First-principles data

Na2(SH)(SeH) (Pmc21) by DFT-r2SCAN => mean atomic volume 23.6 Å3/atom
Cs₂B₂S₇ (C2/c) by r2SCAN+rVV10 => mean atomic volume 26.3 Å3/atom
ScRh₃Ga₂ (P-3m1) by DFT-r2SCAN => mean atomic volume 14.4 Å3/atom
FrAlH₂ (Cmcm) by DFT-r2SCAN => mean atomic volume 25.0 Å3/atom